## a-SiO2 with a surface OH coverage of 4.1 per nm², reaction O-[C4H12NSi]* + HfCp2Cl2 → O-Hf(C5H5)2Cl* + [C4H12NSi]Cl (HfCp2Cl2 = dichlorobis(cyclopentadienyl)hafnium) at a full inhibitor layer of bis(dimethylamino)dimethylsilane (bound by SiMe2(NMe2)2 + H* → SiC4H12N* + C2H7N; 2.1 per nm²), slab cell with a surface area of 1.45 nm²
rev-vdW-DF2//r²SCAN+rVV10 results
remark: not checked against measurements; a higher saddle may lie on the way; one patch of a glass that a learned potential made; the slab has a lower form
transition-state energy relative to the separated reactants: 2.37 eV
activation barrier from the adsorbed state: 3.18 eV

## clean tungsten (110) surface, reaction Hf(NEtMe)4 → Hf(NEtMe)3* + NEtMe* (Hf(NEtMe)4 = tetrakis(ethylmethylamido)hafnium) at a full inhibitor layer of butylphosphonic acid (bound by BuPO3H2 → PC4H10O3* + ½ H2; 5.4 per nm²), less one molecule per cell,, slab cell with a surface area of 1.48 nm²
optB88-vdW//r²SCAN+rVV10 results
remark: not checked against measurements; a surface atom is drawn up, over an unknown barrier; from a constrained structure, not a true saddle; its electronic state is in doubt; the inhibitors move aside, over an unknown barrier; the reference layer relaxed to a lower form
transition-state energy relative to the separated reactants: 10.69 eV
activation barrier from the adsorbed state: 11.66 eV
shift of the transition-state energy by the inhibitor, inhibited less uninhibited surface, each at its best site: 13.37 eV

## a-Al2O3 with a surface OH coverage of 7.2 per nm², reaction O-H* + SiCl4 → O-SiCl3* + HCl, slab cell with a surface area of 1.11 nm²
r²SCAN+rVV10 results
remark: this method missed its lab check on barriers; a higher saddle may lie on the way; one patch of a glass that a learned potential made; other bonds change too; the slab has a lower form
transition-state energy relative to the separated reactants: -0.72 eV

## clean ruthenium (0001) surface, reaction RuO4 → RuO3* + O* at a full inhibitor layer of trimethylamine (bound by NMe3 → C3H8N* + ½ H2; 3.2 per nm²), less one molecule per cell,, slab cell with a surface area of 1.57 nm²
optB88-vdW//r²SCAN+rVV10 results
remark: not checked against measurements; an unconfirmed saddle
transition-state energy relative to the separated reactants: -4.73 eV
shift of the transition-state energy by the inhibitor, inhibited less uninhibited surface, each at its best site: -0.17 eV

## amorphous Si3N4 with 4.3 NH2 and 4.3 NH per nm², reaction [C4H11N]* + MoO2Cl2 → [C4H11N]·MoO2Cl2 at a full inhibitor layer of butylamine (bound by BuNH2 → C4H11N*; 1.7 per nm²), less one molecule per cell,, 1.16 nm² cell
optB88-vdW//r²SCAN+rVV10 results
remark: not checked against measurements; its edge-sharing tetrahedra may be unusually reactive; one patch of a glass that a learned potential made; the reference layer relaxed to a lower form; the slab has a lower form
transition-state energy relative to the separated reactants: 0.20 eV
activation barrier from the adsorbed state: 1.87 eV
ΔE_rxn (separated reactants → adsorbed products): -0.40 eV
ΔE_rxn (separated reactants → separated products): 0.78 eV

## TiN(111) + 1 ML O (next-layer N sites) + 1/3 ML H (on O), reaction O-H* + MoO2Cl2 → O-MoO2Cl* + HCl at a full inhibitor layer of trimethoxy(propyl)silane (bound by Si(nPr)(OMe)3 + H* → SiC5H13O2* + CH4O; 1.8 per nm²), less one molecule per cell,, slab cell with a surface area of 1.62 nm²
rev-vdW-DF2//r²SCAN+rVV10 results
remark: not checked against measurements; from a constrained structure, not a true saddle; the products lie above the transition state
transition-state energy relative to the separated reactants: -0.52 eV
shift of the transition-state energy by the inhibitor, inhibited less uninhibited surface, each at its best site: -0.33 eV

## clean molybdenum (110) surface, reaction Ru(EtCp)2 → C14H17Ru* + H* (by C-H scission; Ru(EtCp)2 = bis(ethylcyclopentadienyl)ruthenium) at a full inhibitor layer of aniline (bound by aniline → C6H6N* + ½ H2; 2.6 per nm²), less one molecule per cell,, slab cell with a surface area of 1.54 nm²
rev-vdW-DF2//r²SCAN+rVV10 results
remark: not checked against measurements
transition-state energy relative to the separated reactants: -0.62 eV
activation barrier from the adsorbed state: 0.13 eV
shift of the transition-state energy by the inhibitor, inhibited less uninhibited surface, each at its best site: 2.07 eV
ΔE_rxn (separated reactants → adsorbed products): -1.66 eV

## Ta2O5 with an amorphous structure, reaction Ta-O + H2O → Ta-OH + H-O of one molecule with one Ta-O bond, for one 1.85 Å Ta–O bond chosen for its low-energy transition state, attacked Ta coordinated by 5 O, leaving O by 2 Ta, Ta–O–Ta angle 134°
rev-vdW-DF2 on r²SCAN+rVV10 geometries results
remark: barely checked against measurements; a learned potential made the glass; other bonds change too; probably about 0.2 eV too low, to judge by coupled cluster on molecules; the search is unsure in glasses with a metal; the attacked bond doesn't fully break; a higher saddle may lie on the way
TS energy (relative to the isolated molecule and bare glass): -0.22 eV
transition-state energy above the molecule's lowest state beside the bond: 0.67 eV

## a-HfO2 with a surface OH coverage of 6.7 per nm², reaction MoCl5 → MoCl4* + Cl* at a full inhibitor layer of acetylacetone (enol) (bound by Hacac + OH* → C5H7O2* + H2O; 3.3 per nm²), less one molecule per cell,, slab cell with a surface area of 1.19 nm²
r²SCAN+rVV10 results
remark: not checked against measurements; one patch of a glass that a learned potential made; the top may be a constrained point on the way into the layer
transition-state energy relative to the separated reactants: -0.26 eV
shift of the transition-state energy by the inhibitor, inhibited less uninhibited surface, each at its best site: 2.32 eV

## clean copper (111) surface, reaction Hf(NMe2)4 → Hf(NMe2)3* + NMe2* (Hf(NMe2)4 = tetrakis(dimethylamido)hafnium) at a full inhibitor layer of 1-octanethiol (bound by OctSH → C8H17S* + ½ H2; 6.1 per nm²), less one molecule per cell,, slab cell with a surface area of 1.48 nm²
r²SCAN+rVV10 results
remark: not checked against measurements; a surface atom is drawn up, over an unknown barrier; from a constrained structure, not a true saddle; the inhibitors move aside, over an unknown barrier
transition-state energy relative to the separated reactants: 6.23 eV
activation barrier from the adsorbed state: 6.84 eV

## Si52N56H16 supercell representing Si-rich amorphous SiN:H with 13 at% H, reaction Si-N + HF → Si-F + H-N of one molecule with one Si-N bond, lowest value found among bonds of this type
r²SCAN+rVV10 results
remark: barely checked against measurements; the glass is a bond-switching model; probably about 0.2 eV too low, to judge by coupled cluster on molecules; the molecule may have easier ways to react; the attacked bond doesn't fully break
TS energy (relative to the isolated molecule and bare glass): -0.37 eV